First-principles data

Q: What does r2SCAN+rVV10 give for the band of the bend of CH bonded to two C and Zr (mixed with the rock of CH3 bonded to N; the 3rd highest in wavenumber of 6 such; 2 modes per cell) at the reacting site after the step O-SiMe3* + ZrCp(NMe2)3 → O-Zr(C5H5)(NMe2)2* + SiMe3(NMe2) (earlier: SiMe3(NMe2) binds at O-H and loses NMe2 as HNMe2) on (101) surface of α-cristobalite SiO2 with 4.9 Q³ silanols/nm² (in-plane cell area of 1.6 nm²) (remark: not checked against measurements; the product may have lower forms)?
A: The out-of-plane IR intensity per cell is 0.8 km/mol.